Calculated properties

Within DFT-r2SCAN, HfPSiZr (R3m, rhombohedral) is found to have an electronic DOS in a window of about ±0.2 eV centered on the Fermi energy of 0.625 states/eV per atom, a mean Fermi velocity ⟨v_F⟩ of 3.099 10⁵ m/s, a polarization-averaged intraband plasma energy of 3.025 eV, an in-plane Drude plasma frequency of 3.237 eV, a free-carrier plasma energy in the c direction of 2.547 eV and a bulk resistivity × MFP, directional mean of 17.32 10⁻¹⁶ Ω m².
AgCu2Ir (Pmm2, orthorhombic) was studied in DFT-PBEsol, where its electronic DOS in a window of about ±0.2 eV centered on the Fermi energy equals 0.773 states/eV per atom, its mean Fermi velocity ⟨v_F⟩ equals 3.416 10⁵ m/s, its arithmetic mean of the Voigt and Reuss shear moduli equals 49.50 GPa, its aggregate Young's modulus Y (VRH) equals 136.8 GPa, its polarization-averaged intraband plasma energy equals 5.278 eV and its bulk resistivity × MFP, directional mean equals 8.632 10⁻¹⁶ Ω m².